With HSE06, we obtain for CaAs (space group P63/mmc) (NiAs-type starting geometry) a density of electronic states g(E) within roughly 0.2 eV on either side of the Fermi level of 0.586 states/eV per atom and an average vF of 6.277 10⁵ m/s.
With LDA, we obtain for Ir7Sn (space group Fm-3m) a density of electronic states g(E) within roughly 0.2 eV on either side of the Fermi level of 0.828 states/eV per atom, a G_VRH of 186.3 GPa, an isotropic Young's modulus in the Voigt–Reuss–Hill (VRH) scheme of 475.4 GPa, a c11 of 541.1 GPa, a c12 of 260.0 GPa and a c44 of 225.0 GPa.
Calculations on Zr3Fe2Cu (space group Cmmm) ((001)-plane biaxial strain: -1%) with PBEsol yield a density of electronic states g(E) within roughly 0.2 eV on either side of the Fermi level of 0.733 states/eV per atom, an elastic strain energy of 2.653 meV/atom and a mean in-plane stress (negative in compression) of -2.480 GPa.
With r2SCAN+rVV10, we obtain for ordered TiS1.5Te0.5 (space group P3m1) a density of electronic states g(E) within roughly 0.2 eV on either side of the Fermi level of 0.327 states/eV per atom.
Calculations on LuFe2CoC (space group P4/mmm) with PBEsol (remark: doubtful: two programs disagree under PBEsol) yield a density of electronic states g(E) within roughly 0.2 eV on either side of the Fermi level of 0.950 states/eV per atom.
With v2-sregTM, we obtain for TiMoPt4 (space group Pmmm) a density of electronic states g(E) within roughly 0.2 eV on either side of the Fermi level of 0.611 states/eV per atom.
With AM05, we obtain for NiAu3In (space group I4mm) ((100)-plane biaxial strain: +1%) a density of electronic states g(E) within roughly 0.2 eV on either side of the Fermi level of 0.570 states/eV per atom.
With r2SCAN, we obtain for ordered Ta0.5Nb0.5N (space group Imm2) (+2.4% (001) biaxial strain, out-of-plane dimension fixed) a density of electronic states g(E) within roughly 0.2 eV on either side of the Fermi level of 0.036 states/eV per atom, an elastic strain energy of 31.78 meV/atom and a mean in-plane stress (negative in compression) of 18.85 GPa.
Calculations on YAg2Ga2 (space group I4/mmm) (under 10 GPa pressure) with PBEsol yield a density of electronic states g(E) within roughly 0.2 eV on either side of the Fermi level of 0.521 states/eV per atom.
With MS-PBEl, we obtain for YZn2Ga2 (space group I4/mmm) a density of electronic states g(E) within roughly 0.2 eV on either side of the Fermi level of 0.233 states/eV per atom.
With PBEsol+D3(BJ), we obtain for AuIn (space group Pnma) (+3.6% uniaxial strain along [100]) a density of electronic states g(E) within roughly 0.2 eV on either side of the Fermi level of 0.317 states/eV per atom.
Calculations on D023 MnPd3 (space group I4/mmm) with r2SCAN (remark: not the ground state) yield a density of electronic states g(E) within roughly 0.2 eV on either side of the Fermi level of 0.713 states/eV per atom, a spin polarization near EF of -32.30 % and a largest atomic spin magnetic moment of 4.304 μB. When it is measured, the ordered moment is 4.1 μB (tetragonal, for Mn, 77 K).
Calculations on α-CTa2 (space group P-3m1) (under 7.5 GPa pressure) with WC yield a density of electronic states g(E) within roughly 0.2 eV on either side of the Fermi level of 0.237 states/eV per atom and an average vF of 4.434 10⁵ m/s.
Calculations on NbV2Si (space group Ama2) with LDA yield a density of electronic states g(E) within roughly 0.2 eV on either side of the Fermi level of 1.358 states/eV per atom.
Calculations on FeAgO4 (space group I-4) with PBEsol yield a density of electronic states g(E) within roughly 0.2 eV on either side of the Fermi level of 0.550 states/eV per atom, a spin polarization near EF of 79.92 % and a largest atomic spin magnetic moment of 0.705 μB.
Calculations on CuBi2PtO6 (space group R3) with WC yield a density of electronic states g(E) within roughly 0.2 eV on either side of the Fermi level of 0.492 states/eV per atom, a spin polarization near EF of -54.04 % and a largest atomic spin magnetic moment of 0.412 μB.